First-principles data

- MoSn3S8 (space group R-3m): r2SCAN meta-GGA calculated energy band gap 0.00 eV
- tungsten molybdenum telluride (WMoTe4) (space group P-6m2): HSE06@PBE calculated energy band gap 1.15 eV
- indium oxide (In2O3) (space group Pbca), shear strain of +0.75% between the [100] and [001] directions: PBE0 calculated energy band gap 3.35 eV [experiment: unstrained In2O3 (cubic, Ia-3): band gap 2.8 eV]
- aluminum lead tantalum oxide (AlPb2TaO6) (space group Amm2): GGA-PBE calculated energy band gap 1.70 eV
- indium telluride (InTe), 2D slab, cell parameters taken from InSe: r2SCAN meta-GGA calculated energy band gap 1.43 eV
- Co2In intermetallic (space group P63/mmc), under 16 GPa pressure: LAK calculated energy band gap 0.00 eV
- CdHg2Se2Te (space group Imm2): GGA-PBEsol calculated energy band gap 0.00 eV
- BGa2In3N6 (space group P3m1): HSE06@PBE calculated energy band gap 1.12 eV
- indium gallium telluride (InGa3Te4) (space group P3m1), uniaxially strained by -1% along [1-100]: PBE0@PBE calculated energy band gap 1.30 eV
- S3Se2Zn5 (space group R3m), (10-10) biaxial strain, ε = +1.5%: GGA-PBE calculated energy band gap 1.32 eV
- InSbSeTe2, 2D slab: GGA-PBE calculated energy band gap 0.75 eV
- Hf2ZrTiS8 (space group P2/m), +2.25% shear strain between [010] and [001]: PBE+D3(BJ) calculated energy band gap 0.31 eV
- cesium strontium iron arsenide (CsSrFe4As4) (space group C2/m): rSCAN calculated energy band gap 0.00 eV [experiment: CsSrFe4As4 (1144, P4/mmm): band gap 0 eV (a metal, no gap)]
- cesium rubidium tin fluoride (CsRbSnF6) (space group P-3m1), P-3m1 atomic arrangement with 0% mixed pairs: HSE06@PBE calculated energy band gap 7.81 eV
- niobium tungsten chromium nitride (NbWCr2N2) (space group P4/nmm), P4/nmm atomic arrangement with 50% mixed pairs: r2SCAN meta-GGA calculated energy band gap 0.00 eV
- indium gallium oxide (InGaO3) (space group Cm), uniaxially strained by +1% along [001]: GGA-PBEsol calculated energy band gap 1.20 eV [experiment: unstrained InGaO3 (β-Ga2O3 type, C2/m): band gap 3.3 eV (approximate)]
- AlAs5Ga7P3 (space group Cm), uniaxially strained by -1.5% along [001]: HSE06@PBE calculated energy band gap 1.47 eV
- SeSn2Te3 (space group P3m1): LAK calculated energy band gap 0.00 eV
- W2NbS5Se, sheet: GGA-PBEsol calculated energy band gap 0.00 eV
- Sb2Se2Te, sheet: HSE06 hybrid DFT calculated energy band gap 1.16 eV
- BrGe2IP2Sn2, 2D slab, biaxial in-plane strain ε = +1.5%: r2SCAN meta-GGA calculated energy band gap 1.13 eV
- Cd4S3Se (space group Pm): PBE0@PBE calculated energy band gap 2.62 eV
- Br2MoN2W (space group P-6m2), under 20 GPa pressure: r2SCAN meta-GGA calculated energy band gap 0.00 eV
- zinc-blende MgO: GW (G0W0@PBE) calculated energy band gap 5.61 eV [experiment: MgO (Fm-3m): band gap 7.83 eV]